HSE06 gives the C–H complex (C$_\text{N}$–H$_\text{i}$) in c-boron nitride (charge -1, spin 1/2, about Cs symmetry, nucleus: B with 1 H at 1.39 Å, 2 N at 1.51 Å and 1 C at 1.52 Å, with the most spin) (remark: this charge is never the stable one; in a test radical the isotropic part was over 25% off the all-electron value) an a$_{iso}$(¹¹B) of 59.7 MHz and an axial part b of the boron-11 hyperfine tensor (where A∥ = a + 2b) of 36.9 MHz.